Calculated properties

r2SCAN+rVV10 shifted to the HSE06 gap run on C32H28N10O4S2 (P-1) finished: refractive index at 589 nm in a direction 41° from the b axis = 1.77, refractive index at 589 nm at 39° to the c axis = 1.83, principal refractive index at 589 nm (46° from a) = 2.10
r2SCAN+U shifted to the HSE06 gap run on CaMnB2O5 (P2_1/c) finished: refractive index n along [010] at λ = 589 nm = 1.72, refractive index at 589 nm at 33° to the c axis = 1.74, principal refractive index at 589 nm (45° from a) = 1.75